DFT results

a-Si<sub>3</sub>N<sub>4</sub> surface bearing 4.3 NH<sub>2</sub> groups and 4.3 NH groups per nm², MoF6 adsorbed on a full inhibitor layer of acetic acid (bound by AcOH + NH2* → C2H3O2* + NH3; 4.3 per nm²), cell footprint 1.16 nm², gas pressure set to 10 Pa
functional: transition-state theory on HSE06-D3(BJ)//r2SCAN+rVV10
remark: not checked against measurements; its electronic state is in doubt; one patch of a glass that a learned potential made; the slab has a lower form; with estimated vibrations
lg θ<sub>eq</sub> for molecular adsorption at 400 °C, with no reactions considered: -9.9

bare Ru(0001), bis(cyclopentadienyl)ruthenium adsorbed on a full inhibitor layer of (dimethylamino)trimethylsilane (bound by SiMe3(NMe2) → SiC5H14N* + ½ H2; 1.9 per nm²), less one molecule per cell,, 1.57 nm² cell, gas at 10 Pa
functional: transition-state theory on optB88-vdW//r2SCAN+rVV10
remark: not checked against measurements; with estimated vibrations
lg θ<sub>eq</sub> for molecular adsorption at 250 °C, with no reactions considered: -4.2

Cu(111) (clean surface), (cyclopentadienyl)tris(dimethylamido)hafnium adsorbed on a full inhibitor layer of HCOOH (bound by HCOOH → CHO2* + ½ H2; 6.7 per nm²), cell footprint 1.48 nm², gas pressure set to 10 Pa
functional: transition-state theory on rev-vdW-DF2//r2SCAN+rVV10
remark: not checked against measurements; with estimated vibrations
lg θ<sub>eq</sub> for molecular adsorption at 250 °C, with no reactions considered: -8.0

Mo(110) (clean surface), bis(ethylbenzene)molybdenum adsorbed on a full inhibitor layer of trimethoxy(propyl)silane (bound by Si(nPr)(OMe)3 → SiC5H13O2* + CH2O* + ½ H2; 2.0 per nm²), cell footprint 1.54 nm², gas pressure set to 10 Pa
functional: transition-state theory on r2SCAN+rVV10
remark: not checked against measurements; with estimated vibrations
lg θ<sub>eq</sub> for molecular adsorption at 250 °C, with no reactions considered: -7.2

bare W(110), MoO2Cl2 adsorbed on a full inhibitor layer of butanethiol (bound by BuSH → C4H9* + S* + ½ H2; 2.7 per nm²), 1.48 nm² cell, gas at 10 Pa
functional: transition-state theory on optB88-vdW//r2SCAN+rVV10
remark: not checked against measurements; the adsorbed precursor is ionized, so this holds only at about one per cell; with estimated vibrations
lg θ<sub>eq</sub> for molecular adsorption at 400 °C, with no reactions considered: -5.9

amorphous SiO2 with 4.1 OH per nm², MoOF4 adsorbed on a full inhibitor layer of acetic acid (bound by AcOH + OH* → C2H3O2* + H2O; 3.4 per nm²), less one molecule per cell,, 1.45 nm² cell, gas at 10 Pa
functional: transition-state theory on HSE06-D3(BJ)//r2SCAN+rVV10
remark: not checked against measurements; one patch of a glass that a learned potential made; the slab has a lower form; with estimated vibrations
lg θ<sub>eq</sub> for molecular adsorption at 400 °C, with no reactions considered: -6.4

a-HfO<sub>2</sub> (6.7 OH/nm²), HfCl4 adsorbed on a full inhibitor layer of aniline (bound by aniline + OH* → C6H6N* + H2O; 4.2 per nm²), cell footprint 1.19 nm², gas pressure set to 10 Pa
functional: transition-state theory on HSE06-D3(BJ)//r2SCAN+rVV10
remark: not checked against measurements; one patch of a glass that a learned potential made; with estimated vibrations
lg θ<sub>eq</sub> for molecular adsorption at 250 °C, with no reactions considered: -8.1

native copper oxide modeled as Cu<sub>2</sub>O(100) with 5.6 bridging OH nm⁻², tetrakis(dimethylamido)titanium adsorbed, cell footprint 1.43 nm², gas pressure set to 10 Pa
functional: transition-state theory on r2SCAN+rVV10
remark: not checked against measurements
lg θ<sub>eq</sub> for molecular adsorption at 250 °C, with no reactions considered: -4.4

amorphous Al2O3 with 7.2 OH per nm², isopropoxodimethylaluminium adsorbed on a full inhibitor layer of bis(dimethylamino)dimethylsilane (bound by SiMe2(NMe2)2 + H* → SiC4H12N* + C2H7N; 1.8 per nm²), less one molecule per cell,, 1.11 nm² cell, gas at 10 Pa
functional: transition-state theory on rev-vdW-DF2//r2SCAN+rVV10
remark: not checked against measurements; one patch of a glass that a learned potential made; the slab has a lower form; with estimated vibrations
lg θ<sub>eq</sub> for molecular adsorption at 250 °C, with no reactions considered: 0.0

bare (100) face of TiN, tricarbonyl(trimethylenemethane)ruthenium adsorbed on a full inhibitor layer of aniline (bound by aniline → C6H6N* + ½ H2; 4.5 per nm²), cell footprint 1.78 nm², gas pressure set to 10 Pa
functional: transition-state theory on r2SCAN+rVV10
remark: not checked against measurements; its electronic state is in doubt; with estimated vibrations
lg θ<sub>eq</sub> for molecular adsorption at 250 °C, with no reactions considered: -10.4

a-Ta<sub>2</sub>O<sub>5</sub> (4.7 OH/nm²), bis(acetylacetonato)dioxomolybdenum adsorbed, cell footprint 1.27 nm², gas pressure set to 10 Pa
functional: transition-state theory on HSE06-D3(BJ)//r2SCAN+rVV10
remark: not checked against measurements; one patch of a glass that a learned potential made; the slab has a lower form
lg θ<sub>eq</sub> for molecular adsorption at 250 °C, with no reactions considered: 0.0